Crystal; Symmetry; Theory; Free-carrier plasma energy without interband screening [eV]; Lowest volume plasmon energy E_p [eV]; Absorptance averaged over the solar spectrum in the opaque limit [%]; T_lum (film thickness 10 nm) [%]; Spectral width of the indefinite-permittivity range [eV]; Mean imaginary dielectric constant ε₂ due to interband transitions at wavelengths of 800 to 2500 nm
Sc5SbAs4; I4/m; DFT-r2SCAN; 2.62; 16.90; 57; 30; 0.00; 9.1